First-principles data

Within DFT-HSE06, Mn2AsO6 in P4_2/mnm, No. 136 is found to have a magnitude of the largest Mn magnetic moment within atomic spheres of 3.37 μ_B.
Within DFT-r2SCAN, HfBaGe2O7 in C2, No. 5 is found to have a square root of the per-axis mean-square displacement (MSD) of Ba at 298 K of 0.089 Å, a square root of the per-axis mean-square displacement (MSD) of Hf at 298 K of 0.064 Å, a square root of the per-axis mean-square displacement (MSD) of Ge at 298 K of 0.066 Å and a square root of the per-axis mean-square displacement (MSD) of O at 298 K of 0.093 Å.
Within DFT-r2SCAN, Y2Ir3Ge in P63/mmc is found to have an electric field gradient (EFG) V_zz at iridium nuclei of -21.3 ×10²¹ V/m², an iridium electric field gradient (EFG) asymmetry parameter of 0.80, a magnitude of the Ir quadrupole coupling constant of 421 MHz and a highest Ir NQR frequency of 232 MHz.
Within r²SCAN with spin–orbit coupling, Y2CaS4 in Pnma, No. 62 is found to have a σ/τ at zero doping and T = 900 K of 3.7e-05 ×10¹⁸ per Ω m s.
Within r²SCAN with spin–orbit coupling, SnFe8Hf3 in R3m, No. 160 is found to have a magnetocrystalline anisotropy constant of -0.18 MJ/m³ and a magnetocrystalline anisotropy (MCA) of -0.024 meV per magnetic atom.
Manganese substituting for tin in amorphous SnO2 (averaged over sites) was studied in DFT-HSE06 (remark: this method failed its lab check; a learned potential made the glass), where its Anderson effective correlation energy U for the -1 charge state equals 1.39 eV.
Cu3IrLa2 in Fmmm, No. 69 was studied in DFT-r2SCAN, where its electric field gradient (EFG) V_zz at iridium nuclei equals 20.7 ×10²¹ V/m², its iridium electric field gradient (EFG) asymmetry parameter equals 0.76, its magnitude of the Ir quadrupole coupling constant equals 408 MHz and its highest Ir NQR frequency equals 223 MHz.
Within r²SCAN with HSE06 band edges, Co on Ta's site in Ba2InTaO6 in Fm-3m is found to have a (-3/-4) charge transition level below the CBM of 0.22 eV.
Nickel substituting for lithium in LiRb5O2Te in P4/mmm, No. 123 was studied in r²SCAN+rVV10 with HSE06 band edges (remark: further charges may be stable; Its formation energy is below zero at every Fermi level, so either the crystal takes up this defect in bulk, or a competing phase that would limit it isn't listed), where its (+1/0) charge transition level below the CBM equals 0.53 eV.
C12H20AuF6N4Sb in P-1, No. 2 was studied in r²SCAN+rVV10, where its electric field gradient (EFG) V_zz at gold nuclei equals -60.6 ×10²¹ V/m², its gold electric field gradient (EFG) asymmetry parameter equals 0.26, its magnitude of the Au quadrupole coupling constant equals 801 MHz and its highest Au NQR frequency equals 405 MHz.
Within DFT-HSE06, selenium substituting for aluminum in amorphous AlN (averaged over sites) (remark: this method missed its lab check in oxides; a learned potential made the glass; only 2 of 6 sites gave a value) is found to have a vertical trap level above the valence band edge for q = +3 → +2 of 2.11 eV and an energy separation from the vertical +3 → +2 level up to the conduction band edge of 1.29 eV.
Within DFT-r2SCAN, CsCrP2S7 in C2 (at 600 K) is found to have a phonon thermal conductivity of 0.53 W m⁻¹ K⁻¹, a k_L (no isotope scattering) of 0.53 W m⁻¹ K⁻¹, a phonon thermal conductivity for a grain size of 100 nm of 0.52 W m⁻¹ K⁻¹, a thermal diffusivity α (lattice only) of 0.35 mm²/s, a C_V/V of 1.52 MJ/(m³ K) and a heat-capacity-weighted anharmonic linewidth-to-frequency ratio in percent of 6.5.
Gadolinium substituting for barium in Ruddlesden-Popper barium orthostannate (at the chemical potential limit most favorable to the defect) was studied in r²SCAN with HSE06 band edges, where its formation energy for E_F in the middle of the band gap equals 0.60 eV.
an AlGaAs2 (001) [zincblende (100)]/ZnSnAs2 (100) stack, lattice match 4 was studied in DFT-HSE06 (remark: not checked against measurements), where its valence band offset ΔE_v (positive if lower in ZnSnAs2) equals -0.38 eV and its conduction band offset ΔE_c (positive if lower in ZnSnAs2) equals 0.72 eV.
Within DFT-r2SCAN, CePt in Cmcm is found to have an average partial charge on cerium by Bader partitioning of 1.49 e and an average partial charge on platinum by Bader partitioning of -1.49 e.
Within DFT-r2SCAN, AlAuZr in P-6m2, No. 187 is found to have an electric field gradient (EFG) V_zz at gold nuclei of 32.2 ×10²¹ V/m² and a gold electric field gradient (EFG) asymmetry parameter of 0.00.
Within DFT-r2SCAN, recoil-free γ-ray resonance absorption by iridium-193 in Zn7IrCa2 in P-4m2, No. 115 is found to have an Ir quadrupole splitting of -0.78 mm/s, an electric field gradient (EFG) V_zz at iridium nuclei of -5.06 ×10²¹ V/m² and an iridium electric field gradient (EFG) asymmetry parameter of 0.00.
Within r²SCAN+rVV10, SnO2 (110)/PdSe (110) is found to have a work of separation of 0.50 J m⁻² and an interface dipole (ID) of 0.54 eV.
Within DFT-r2SCAN, BaBePO4F in Cc, No. 9 is found to have a F a-axis RMS displacement at 298 K of 0.100 Å, a root-mean-square displacement of fluorine atoms along b at 298 K of 0.100 Å and a root mean square atomic displacement (F, ∥ c, 298 K) of 0.117 Å.
Within r²SCAN shifted to the HSE06 gap, AlCa2F8 in C2/m, No. 12 is found to have a direct optical absorption coefficient α at λ = 589 nm of 25 per μm.
Within DFT-r2SCAN, Co6Y12Si in Im-3, No. 204 is found to have a magnon band width of 342 meV.
Within DFT-r2SCAN, recoil-free γ-ray resonance absorption by iridium-193 in PtIrRuNb in Pmmm, No. 47 is found to have an Ir quadrupole splitting of 0.82 mm/s, an electric field gradient (EFG) V_zz at iridium nuclei of 5.29 ×10²¹ V/m² and an iridium electric field gradient (EFG) asymmetry parameter of 0.16.
Within DFT-HSE06, V on Ir's site in Ir2S3 in Pbcn is found to have a (0/-1) charge transition level above the VBM of 0.74 eV and a (0/-1) charge transition level below the CBM of 1.04 eV.
LaMg11Pt in C2/m was studied in DFT-r2SCAN, where its electric field gradient (EFG) V_zz at platinum nuclei equals -5.61 ×10²¹ V/m² and its platinum electric field gradient (EFG) asymmetry parameter equals 0.55.